Task: estimate the optB88-vdW//rev-vdW-DF2 result for Ti(N(CH3)2)2(NH3)Cl2 adsorbed on N/Ti-terminated TiN(100) (remark: the same calculation in rev-vdW-DF2 missed its lab check).
Answer: formation energy relative to Ti(s), CH4(g), NH3(g), HCl(g) and H2(g) -4.83 eV

Task: estimate the rev-vdW-DF2 result for an adlayer of NiCp on Ni/Si-terminated NiSi(111) (1.54 nm² cell) (remark: not checked against measurements).
Answer: mean reaction energy per adsorbate for forming the adlayer from Ni(s), CH4(g) and H2(g), at 0.6 nm⁻² 4.04 eV, mean reaction energy per adsorbate for forming the adlayer from Ni(s), CH4(g) and H2(g), at 1.3 nm⁻² 4.07 eV, mean reaction energy per adsorbate for forming the adlayer from Ni(s), CH4(g) and H2(g), at 1.9 nm⁻² 4.09 eV, mean reaction energy per adsorbate for forming the adlayer from Ni(s), CH4(g) and H2(g), at 2.6 nm⁻² 4.11 eV, mean reaction energy per adsorbate for forming the adlayer from Ni(s), CH4(g) and H2(g), at 3.2 nm⁻² 4.42 eV and mean reaction energy per adsorbate for forming the adlayer from Ni(s), CH4(g) and H2(g), at 3.9 nm⁻² 4.66 eV